Simulation summary

a free-standing (001) slab of polar orthorhombic (Pca21) HfO2 with 6 cation layers (polar axis along c, 1×2 cell of 52 Å² with 2 Sm on Hf sites in the middle layers, 1 O vacancy, and 2 each of OH⁻ added on the positive face and H⁺ on the negative face) was studied in one-shot HSE06 on r2SCAN+rVV10 orbitals and geometries (remark: not checked against measurements; the doped film is only metastable), where its solution energy (taking up bixbyite Sm2O3 and giving off monoclinic HfO2) equals -0.116 eV per Sm.